DFT results

Formula & Space group & Case & Theory & Result \\
\hline
SnO & - & sheet, +0.8% uniaxial strain in its plane, at right angles to a shortest lattice vector & DFT (PBEsol) & E(ε) − E(0) -0.048 meV per atom; uniaxial membrane stress (negative in compression) -0.019 N/m \\
trigonal Be$_{2}$CaCS & P3m1, #156 & +1.2% equibiaxial strain in (0001) & PBE0@PBE & computed E$_{g}$^dir 4.041 eV \\
SrCaCu2O4 & I4/mmm & -0.5% biaxial strain in the (001) plane & DFT (PBE) & average volume per atom 12.7 Å³/atom \\
GeSe & - & sheet & DFT (PBE) & E$_{vac}$ − E$_{VBM}$ 4.52 eV \\